- Fe$_{2}$Ga$_{2}$S$_{5}$ (iron gallium sulfide) (P$\bar{3}$m1): r²SCAN+rVV10 average electron effective mass 1.99 m₀
- Ba5Ga (P-62m): r²SCAN cell volume per atom 50 Å^3/atom
- NaTl3Se4 (P4/mcc): r²SCAN+rVV10 formation enthalpy -0.5 eV/atom
- CsHg$_{2}$ScCl$_{6}$ (cesium mercury scandium chloride) (I$\bar{4}$m2): r²SCAN+rVV10 crystal density 3.60 g cm⁻³, cohesive energy 3.03 eV/atom